hafnium oxide [Pca2_1, orthorhombic], nearest-neighbor Al_Hf–N_O pair, charge -1, spin 1/2, on the O site with 3 Hf at a mean 2.10 Å, about C1 symmetry, nucleus: O with 3 Hf at 2.02 to 2.10 Å, 2.9 Å from the atom with the most spin by HSE06 (remark: the electron may be partly the host's own) -> isotropic ¹⁷O hyperfine coupling a -7.25 MHz, axial ¹⁷O hyperfine coupling b (A∥ = a + 2b) -2.72 MHz, net spin on the atom (in its Voronoi cell) 0.016 electrons, net s spin on the atom (in its PAW sphere) 0.001 electrons, net p spin on the atom (in its PAW sphere) 0.012 electrons
baddeleyite (zirconia), nearest-neighbor Ge_Zr–Si_Zr pair, charge -1, spin 1/2, about C1 symmetry, nucleus: O with 3 Zr at 2.12 to 2.19 Å, 2.57 Å from the atom with the most spin by PBEsol on HSE06 geometries (remark: this charge is never the stable one) -> isotropic ¹⁷O hyperfine coupling a -61.7 MHz, axial ¹⁷O hyperfine coupling b (A∥ = a + 2b) -12.8 MHz, quadrupole coupling eQVzz/h of ¹⁷O -0.81 MHz, net spin on the atom (in its Voronoi cell) 0.097 electrons
alpha-Al2O3 [R-3c], Tc on Al's site, charge -1, spin 1/2, about C3 symmetry, nucleus: O with 3 Al at 1.81 to 1.98 Å and 1 Tc at 2.10 Å, 2.1 Å from the atom with the most spin, mean of 3 alike by PBEsol on HSE06 geometries -> isotropic ¹⁷O hyperfine coupling a -0.80 MHz, axial ¹⁷O hyperfine coupling b (A∥ = a + 2b) -3.57 MHz, quadrupole coupling eQVzz/h of ¹⁷O 2.34 MHz, net spin on the atom (in its Voronoi cell) 0.026 electrons
ordered Hf0.5Zr0.5O2 [Pc, monoclinic], nearest-neighbor Mg_Hf–Sr_Hf pair, polar orthorhombic phase, Hf and Zr in alternate (001) planes, charge -1, spin 1/2, about C1 symmetry, nucleus: O with 1 Hf at 2.09 Å, 2 Zr at 2.10 to 2.20 Å and 1 Mg at 2.31 Å, 2.85 Å from the atom with the most spin by r2SCAN on HSE06 geometries (remark: this charge is never the stable one; in a test radical the isotropic part was over 25% off the all-electron value) -> isotropic ¹⁷O hyperfine coupling a -7.53 MHz, axial ¹⁷O hyperfine coupling b (A∥ = a + 2b) -3.62 MHz